{"compound": "Hf3Ti5N8", "space_group": "#166", "method": "AM05", "density of states within about 0.4 eV of the Fermi energy [states/eV per atom]": 0.381}
{"compound": "AuCu3", "space_group": "#194", "system": "neutral Au vacancy, 24-atom cell", "method": "hybrid DFT (HSE06)", "density of states within about 0.4 eV of the Fermi energy [states/eV per atom]": 0.247}
{"compound": "SnGe3Pb3C3", "space_group": "#160", "method": "DFT (LDA)", "density of states within about 0.4 eV of the Fermi energy [states/eV per atom]": 0.386}
{"compound": "La2YPt2", "space_group": "P4/mbm", "method": "vdW-DF-cx", "density of states within about 0.4 eV of the Fermi energy [states/eV per atom]": 0.959}
{"compound": "Ti3Ir", "space_group": "Immm", "method": "DFT (r2SCAN)", "density of states within about 0.4 eV of the Fermi energy [states/eV per atom]": 0.949}
{"compound": "SrMg6Ge2", "space_group": "#123", "method": "rev-vdW-DF2", "remark": "doubtful: the cell isn't fully relaxed", "density of states within about 0.4 eV of the Fermi energy [states/eV per atom]": 0.327}
{"compound": "Ta2Ru5As", "space_group": "Pbam", "method": "hybrid DFT (HSE06)", "density of states within about 0.4 eV of the Fermi energy [states/eV per atom]": 0.287}
{"compound": "HfTiNbN3", "space_group": "#156", "method": "HSE12s", "remark": "doubtful: the result may have an error that comes from the set-up or the analysis", "density of states within about 0.4 eV of the Fermi energy [states/eV per atom]": 0.334}
{"compound": "BaAu3Tl3", "space_group": "#59", "method": "HISS", "density of states within about 0.4 eV of the Fermi energy [states/eV per atom]": 0.343}
{"compound": "YNi3AlB", "space_group": "#191", "system": "neutral Al-on-Y antisite defect (next to 6 B, 12 Ni and 2 Y), 36-atom cell", "method": "r2SCAN+rVV10", "density of states within about 0.4 eV of the Fermi energy [states/eV per atom]": 0.525}
{"compound": "SrPtGa3", "space_group": "#15", "system": "substitutional Li impurity at the Ga site (5-fold site), 1 in 18", "method": "DFT (LDA)", "density of states within about 0.4 eV of the Fermi energy [states/eV per atom]": 0.371}
{"compound": "Ti3GaC", "space_group": "#221", "system": "neutral interstitial Ga, 40-atom cell", "method": "DFT (r2SCAN)", "density of states within about 0.4 eV of the Fermi energy [states/eV per atom]": 0.699}